crystal & space group & system & functional & remark & result \\
\hline
tetragonal PtFe₂ & I4/mmm, #139 & - & GGA-PBE & - & electronic DOS in a window of about ±0.2 eV centered on the Fermi energy 0.886 states/eV per atom; mean Fermi velocity ⟨vF⟩ 3.401 10⁵ m/s; spin polarisation in the vicinity of the Fermi level -70.02 %; maximum spin magnetic moment on a single atom 2.756 μ_B \\
La2FeAlO6 & P4/mmm & - & rSCAN & - & electronic DOS in a window of about ±0.2 eV centered on the Fermi energy 0.108 states/eV per atom; spin polarisation in the vicinity of the Fermi level -44.08 % \\
trigonal ReNbS₂Se₂ & P3m1, #156 & - & r2SCAN meta-GGA & - & electronic DOS in a window of about ±0.2 eV centered on the Fermi energy 0.693 states/eV per atom \\
cubic SnNi₂Au & Fm3̄m, #225 & - & GGA-PBE & - & electronic DOS in a window of about ±0.2 eV centered on the Fermi energy 0.553 states/eV per atom; mean Fermi velocity ⟨vF⟩ 6.410 10⁵ m/s \\
monoclinic ordered In₀.₅Ga₀.₅ & C2/m, #12 & - & GGA-PBEsol & - & electronic DOS in a window of about ±0.2 eV centered on the Fermi energy 0.408 states/eV per atom; mean Fermi velocity ⟨vF⟩ 13.89 10⁵ m/s \\
hexagonal NiFe₅ & P6̄m2, #187 & in the Ru₅Ni lattice & GGA-PBE & - & electronic DOS in a window of about ±0.2 eV centered on the Fermi energy 1.471 states/eV per atom; spin polarisation in the vicinity of the Fermi level -77.23 %; maximum spin magnetic moment on a single atom 2.748 μ_B; direction-averaged Drude plasma frequency 5.424 eV; ħω_p,ab 5.554 eV; unscreened plasma frequency along c 5.155 eV \\
hexagonal hafnium nitride & P6₃/mmc, #194 & - & GGA-PBEsol & doubtful: the k-mesh, or the interpolation on it, may be too coarse & electronic DOS in a window of about ±0.2 eV centered on the Fermi energy 0.258 states/eV per atom; mean Fermi velocity ⟨vF⟩ 5.294 10⁵ m/s \\
SnSTe & - & sheet & r2SCAN meta-GGA & - & electronic DOS in a window of about ±0.2 eV centered on the Fermi energy 0.175 states/eV per atom \\
HfZr2TiN4 & Pmm2 & -1% uniaxial strain along [100] & GGA-PBEsol & - & electronic DOS in a window of about ±0.2 eV centered on the Fermi energy 0.290 states/eV per atom \\
monoclinic VCr₂As₂I₂ & C2/m, #12 & under uniaxial strain of +2.4% in the [001] direction, other dimensions fixed & GGA-PBEsol & doubtful & electronic DOS in a window of about ±0.2 eV centered on the Fermi energy 0.327 states/eV per atom; spin polarisation in the vicinity of the Fermi level 61.03 % \\
FeCoNi2 & F-43m & - & optB88-vdW & - & electronic DOS in a window of about ±0.2 eV centered on the Fermi energy 1.173 states/eV per atom; mean Fermi velocity ⟨vF⟩ 2.125 10⁵ m/s; spin polarisation in the vicinity of the Fermi level -70.32 %; maximum spin magnetic moment on a single atom 2.664 μ_B \\
orthorhombic VMnS₄ & Cmmm, #65 & - & r2SCAN meta-GGA & doubtful & electronic DOS in a window of about ±0.2 eV centered on the Fermi energy 0.448 states/eV per atom; spin polarisation in the vicinity of the Fermi level -45.93 %; maximum spin magnetic moment on a single atom 2.382 μ_B \\